At the HSE06 hybrid DFT level, YBiTe3 (No. 11) shows a theoretical band-gap energy of 1.48 eV. According to evGW0 from r²SCAN, Cs2TlBiBr6 (No. 12) has an Eg^dir (evGW₀) of 5.32 eV. At the HSE06 hybrid DFT level, CuHg2AsS4 (No. 8) shows a theoretical minimum direct energy gap of 2.13 eV and a theoretical band gap with SOC of 1.99 eV. At the r2SCAN meta-GGA level, Sc3TiAs2S2 (No. 123) shows a maximum local moment m_max of 0.98 μ_B, a magnetic polarization J of 0.00 T, an abs(P(EF)) of 0.0 % and a min(E_non-FM) − EFM of -48 meV per magnetic atom.